Formula, Space group, Method, Result
LuInO3, R-3, HSE06, E_f -2.6 eV/atom
Ba2N2OsPt, No. 164, r²SCAN+rVV10, bulk modulus B 70 GPa